* Mn-Rh-Ni-Ga compound MnRh4NiGa2 (space group P4/mmm), Zn atom occupying a Ni lattice site, 1 in 4: PBEsol+DMFT largest long-lived d-shell local moment in the paramagnetic state 3.897 μB, largest instantaneous d-shell magnetic moment 4.017 μB
* Nb-V-Mo-Al compound Nb3VMo2Al2 (space group C2): PET-OMAD-S (machine-learned potential) cell volume per atom 15.7 Å3/atom
* orthorhombic SiS2 (space group Ibam), Bi substituting for Si, 1 in 16: r²SCAN calculated largest Eg near the Fermi energy 2.439 eV, calculated HOMO-LUMO energy gap ΔEHL 0.387 eV
* ZrNb3CN3 (space group P3m1): TM N(E) within ~0.4 eV of EF 0.381 states/eV per atom
* LaCrAs2 (space group R-3m), (11-20) surface, 8.0 Å film: PBEsol surface energy σ 1.19 J m-2
* Te4BiAs3Cl4 (space group Cm): rev-vdW-DF2 me* 0.20 m0
* Hf2Ti3CN4 (space group I4mm), (110) surface plane, 8.7 Å film: r²SCAN N(E) within ~0.2 eV of EF 0.338 states/eV per atom
* CrZnSF5 (space group P1), neutral O in an interstitial position, 32-atom cell, from the pure elements: r²SCAN formation enthalpy -2.00 eV
* molybdenum nitride (Mo3N2) (space group R-3c): PET-OMAD-S (machine-learned potential) min. optical phonon freq. at Γ (imag. as negative) 130.1 cm^-1
* Ti-Co compound Ti6Co5 (space group Cmmm), neutral Ti interstitial, 33-atom cell, Ti-rich: PBEsol formation enthalpy -0.19 eV
* Ti4InN2S (space group P-6m2), Tl substituting for In, 1 in 4: HSE06 N(E) within ~0.4 eV of EF 0.386 states/eV per atom
* LaYSeS (space group R3m): mBEEF N(E) within ~0.2 eV of EF 0.417 states/eV per atom, average vF 4.496 10⁵ m/s
* wurtzite cadmium selenide, Si atom occupying a Se lattice site, 1 in 18: PBEsol cell spin magnetic moment 2 μB, maximum spin magnetic moment on a single atom 0.513 μB
* Mg-Pt-Ag compound Mg6Pt2Ag (space group P-3m1), (10-11) surface plane, 14.4 Å film: HSE06 WF 3.69 eV
* Mg4Au2In (space group R-3m), (10-11) surface, 11.9 Å film: r2SCAN+SOC (remark: doubtful: it includes the strain energy of another functional's geometry) surface energy σ 0.84 J m-2
* Mg4ZnSn3 (space group P4/mmm), (110) surface, 6.8 Å film: PBEsol surface energy σ 0.63 J m-2